First-principles data

According to PBE+U, KPdFeF5 (Imma) has an E_form of -2.4 eV per atom.